DFT results

initially unpassivated gold (100) surface with bromine adsorbed to an areal density of 11.9 atoms/nm², 1.34 nm² slab cell by r²SCAN+rVV10 (remark: a rebuilt layer, which a real surface needn't reach; from a provisional projection) → mean Br-Au ICOHP for added Br bonded to 2 Au -1.69 eV, ICOBI-derived mean bond order of Br–Au bonds formed by added Br having 2 Au in the first coordination shell 0.30